Simulation summary

Crystal, Case, Method, Smallest F-Si-O angle [degrees], Largest F-Si-O angle [degrees], O-Si-O angle [degrees]
gaseous SiF3(O2CH)⁺, "doublet, cation of: trifluoro(formato)silane", ωB97X-D3(BJ), 60, 121, 43